DFT results

DFT (LDA) run on Al3NP2 (No. 156), (0001) plane strained biaxially by +3% finished: energy difference ΔE with respect to the unstrained lattice = 18.29 meV atom⁻¹, mean in-plane normal stress in the tension-positive convention = 5.696 GPa
EAM (force field) run on TaW3Mo2 (No. 8), -3% uniaxial deformation along [010], cell otherwise fixed finished: energy difference ΔE with respect to the unstrained lattice = 21.09 meV atom⁻¹, σ (uniaxial, tension positive) = -14.30 GPa
PET-MAD-S 1.6+D3(BJ) (machine-learned potential) run on ordered Ge0.75Si0.25O2 (No. 5), (010) plane strained biaxially by +0.8% finished: energy difference ΔE with respect to the unstrained lattice = 0.243 meV atom⁻¹, mean in-plane normal stress in the tension-positive convention = 0.354 GPa
DFT-PBEsol run on ordered In0.4Ga0.2Al0.4N (No. 160), (0001) plane strained biaxially by +2.4% finished: energy difference ΔE with respect to the unstrained lattice = 14.90 meV atom⁻¹, mean in-plane normal stress in the tension-positive convention = 7.734 GPa
CHGNet 0.3.0 (machine-learned potential) run on CuGaS2 (No. 123), +3% uniaxial deformation along [001], cell otherwise fixed finished: energy difference ΔE with respect to the unstrained lattice = 8.047 meV atom⁻¹, σ (uniaxial, tension positive) = 4.648 GPa
DFT-PBEsol run on ordered Hg0.25Cd0.75S0.5Se0.5 (No. 156), (0001) plane strained biaxially by -1% finished: energy difference ΔE with respect to the unstrained lattice = 1.744 meV atom⁻¹, mean in-plane normal stress in the tension-positive convention = -0.919 GPa
MACE-MPA-0 (machine-learned potential) run on Ti2PtNiSi2 (P21/m), +2.25% shear strain between [100] and [010] finished: energy difference ΔE with respect to the unstrained lattice = 2.821 meV atom⁻¹, stress in shear = 2.822 GPa
PET-OMat-S (machine-learned potential) run on galena (PbS), (001) plane strained biaxially by -0.75% finished: energy difference ΔE with respect to the unstrained lattice = 1.297 meV atom⁻¹, mean in-plane normal stress in the tension-positive convention = -1.048 GPa
PBE+D3(BJ) run on ordered In0.5Ga0.25Al0.25N (No. 82), sheared by +3% between the [100] and [001] axes finished: energy difference ΔE with respect to the unstrained lattice = 4.287 meV atom⁻¹, stress in shear = 3.446 GPa
DFT-PBEsol run on ordered InSb0.25As0.5P0.25 (No. 111), under biaxial strain of -3% in the (110) plane, other dimensions fixed finished: energy difference ΔE with respect to the unstrained lattice = 22.18 meV atom⁻¹, mean in-plane normal stress in the tension-positive convention = -4.298 GPa
rev-vdW-DF2 run on Sc2Ge2Te5 (No. 164), (0001) plane strained biaxially by +0.75% finished: energy difference ΔE with respect to the unstrained lattice = 0.768 meV atom⁻¹, mean in-plane normal stress in the tension-positive convention = 0.607 GPa
DFT-PBE run on Ce2ZrO6 (No. 71), (100) plane strained biaxially by +0.5% finished: energy difference ΔE with respect to the unstrained lattice = 0.508 meV atom⁻¹, mean in-plane normal stress in the tension-positive convention = 1.487 GPa
GFN1-xTB (tight binding) run on PdNi3Si4 (No. 6), uniaxial [001] strain of +1.2% (remark: doubtful: it relaxed to a cell whose proportions differ from the given one's by over 8%) finished: energy difference ΔE with respect to the unstrained lattice = 0.434 meV atom⁻¹, σ (uniaxial, tension positive) = 0.693 GPa
PET-OMat-S (machine-learned potential) run on ordered W0.5Mo0.5Se2, two-dimensional crystal, in-plane εxx = εyy = +1.6% finished: energy difference ΔE with respect to the unstrained lattice = 6.395 meV atom⁻¹, mean normal membrane stress (tension positive) = 1.962 N/m
DFT-PBE run on ordered In0.6Al0.4As0.4Sb0.6 (No. 44), (001) plane strained biaxially by -0.75% finished: energy difference ΔE with respect to the unstrained lattice = 0.770 meV atom⁻¹, mean in-plane normal stress in the tension-positive convention = -0.529 GPa
DFT-PBEsol run on ZrSn3S8 (R-3m), +1.5% biaxial strain in the (0001) plane finished: energy difference ΔE with respect to the unstrained lattice = 2.746 meV atom⁻¹, mean in-plane normal stress in the tension-positive convention = 1.228 GPa